DFT results

| compound | symmetry | case | method | remark | result | observed |
|---|---|---|---|---|---|---|
| TiSi2C3 | #156 | - | r²SCAN | - | formation energy per atom -0.29 eV atom⁻¹ | - |
| NaYPoTe | #166 | - | PET-MAD-S 1.6+D3(BJ) (machine-learned potential) | - | frequency of the lowest Γ-point optical mode (negative values denote imaginary frequencies) 29.22 1/cm | - |
| Sn3Se4Te2 | #164 | - | r2SCAN+rVV10 | without LO-TO splitting | maximum zone-center phonon frequency (no LO-TO splitting) 243 1/cm | - |
| 2H-GaAs | - | under biaxial strain of -1.5% in the (11-20) plane, other dimensions fixed | SCAN0 | - | calculated lowest direct bandgap 2.212 eV | unstrained GaAs (sphalerite, F-43m): band gap = 1.43 eV (at Γ) |